Simulation summary

crystal	symmetry	case	method	remark	result
TiWN	P3m1	(11-20) surface, 4.5 Å film	PBE	-	average distance from each atom to its closest neighbor 1.999 Å; film thickness (nucleus to nucleus) 2.967 Å; minimum atomic pair distance r_min 1.926 Å
SnSi3C2Ge2	P3m1	(11-20) surface, 7.3 Å film	PBE	-	average distance from each atom to its closest neighbor 2.024 Å; film thickness (nucleus to nucleus) 6.859 Å; minimum atomic pair distance r_min 1.806 Å
ferroelectric lithium metaniobate	R3c	(11-20) face, 5.1 Å film	PBEsol	-	average distance from each atom to its closest neighbor 1.853 Å; film thickness (nucleus to nucleus) 4.731 Å; minimum atomic pair distance r_min 1.785 Å
intermetallic Ni3Al4	C2/m	(001) face, 9.1 Å film	PBEsol	-	average distance from each atom to its closest neighbor 2.375 Å; film thickness (nucleus to nucleus) 7.398 Å; minimum atomic pair distance r_min 2.339 Å
lithium manganese arsenide (LiMnAs)	P4/nmm	(100) face, 9.6 Å film	PBEsol	not the ground state	average distance from each atom to its closest neighbor 2.402 Å; film thickness (nucleus to nucleus) 8.181 Å; minimum atomic pair distance r_min 2.302 Å
CsI3 (caesium triiodide)	Pnma	(010) face, 17.0 Å film	PBEsol	-	average distance from each atom to its closest neighbor 3.130 Å; film thickness (nucleus to nucleus) 13.75 Å; minimum atomic pair distance r_min 2.880 Å
CuAl7	Cmmm	(010) surface, 11.5 Å film	PBE	-	average distance from each atom to its closest neighbor 2.712 Å; film thickness (nucleus to nucleus) 11.22 Å; minimum atomic pair distance r_min 2.663 Å
SnTe2 (tin ditelluride)	Pa-3	(001) face, 11.2 Å film	PBEsol	-	average distance from each atom to its closest neighbor 2.854 Å; film thickness (nucleus to nucleus) 8.460 Å; minimum atomic pair distance r_min 2.746 Å
barium aluminum silicide (Ba3Al2Si2)	Immm	(100) face, 6.4 Å film	PBEsol	-	average distance from each atom to its closest neighbor 2.859 Å; film thickness (nucleus to nucleus) 4.607 Å; minimum atomic pair distance r_min 2.416 Å
intermetallic Ru2PtNi2Al5	P4/mmm	(110) face, 6.4 Å film	r2SCAN	-	average distance from each atom to its closest neighbor 2.486 Å; film thickness (nucleus to nucleus) 4.459 Å; minimum atomic pair distance r_min 2.362 Å
BaSnF6	R-3	(11-20) surface, 3.8 Å film	PBE	-	average distance from each atom to its closest neighbor 2.077 Å; film thickness (nucleus to nucleus) 2.681 Å; minimum atomic pair distance r_min 1.994 Å
Ti2GeSi3	C2	(100) surface, 6.4 Å film	PBE	-	average distance from each atom to its closest neighbor 2.558 Å; film thickness (nucleus to nucleus) 4.528 Å; minimum atomic pair distance r_min 2.521 Å
titanium(IV) oxide(B)	C2/m	(100) face, 17.6 Å film	PBE	-	average distance from each atom to its closest neighbor 1.851 Å; film thickness (nucleus to nucleus) 16.01 Å; minimum atomic pair distance r_min 1.729 Å
MoSTe	Cm	free-standing 2D crystal, 1 layer	PBE+D3(BJ)	-	average distance from each atom to its closest neighbor 2.504 Å; height difference Δz between the highest and lowest atoms 3.733 Å; a-axis lattice constant 3.329 Å; b lattice parameter 5.711 Å
β-Si3N4	P63/m	(0001) surface, 5.8 Å film	PBEsol	-	average distance from each atom to its closest neighbor 1.665 Å; film thickness (nucleus to nucleus) 4.838 Å; minimum atomic pair distance r_min 1.614 Å
VTaC2	R-3m	(10-10) surface, 5.3 Å film	PBE	-	average distance from each atom to its closest neighbor 1.969 Å; film thickness (nucleus to nucleus) 4.248 Å; minimum atomic pair distance r_min 1.895 Å
CrGeTe2	P-3m1	(10-10) face, 10.8 Å film	PBE	-	average distance from each atom to its closest neighbor 2.825 Å; film thickness (nucleus to nucleus) 9.796 Å; minimum atomic pair distance r_min 2.744 Å
B1 manganous oxide	-	(001) face, 8.7 Å film	PBEsol	not the ground state	average distance from each atom to its closest neighbor 2.171 Å; film thickness (nucleus to nucleus) 6.725 Å; minimum atomic pair distance r_min 2.171 Å
emplectite (BiCuS2)	-	(100) face, 9.2 Å film	PBEsol	-	average distance from each atom to its closest neighbor 2.356 Å; film thickness (nucleus to nucleus) 7.829 Å; minimum atomic pair distance r_min 2.184 Å
4H-metallic silver	P6_3/mmc	(0001) face, 11.8 Å film	PBEsol	-	average distance from each atom to its closest neighbor 2.852 Å; film thickness (nucleus to nucleus) 9.415 Å; minimum atomic pair distance r_min 2.852 Å
tantalum tungsten titanium carbide (Ta4WTiC6)	C2/m	(010) face, 4.7 Å film	PBE	-	average distance from each atom to its closest neighbor 2.164 Å; film thickness (nucleus to nucleus) 3.149 Å; minimum atomic pair distance r_min 2.113 Å
indium aluminum phosphide (In2AlP3)	Imm2	(010) face, 6.1 Å film	PBEsol	-	average distance from each atom to its closest neighbor 2.439 Å; film thickness (nucleus to nucleus) 4.309 Å; minimum atomic pair distance r_min 2.404 Å
cobalt nickel silicide (CoNiSi4)	R-3m	(11-20) face, 5.7 Å film	PBEsol	-	average distance from each atom to its closest neighbor 2.289 Å; film thickness (nucleus to nucleus) 3.828 Å; minimum atomic pair distance r_min 2.271 Å
Sb2Te3 (diantimony tritelluride)	Pnma	free-standing 2D crystal, 1 layer	PBE+D3(BJ)	-	average distance from each atom to its closest neighbor 2.919 Å; height difference Δz between the highest and lowest atoms 6.638 Å; a-axis lattice constant 4.238 Å; b lattice parameter 10.25 Å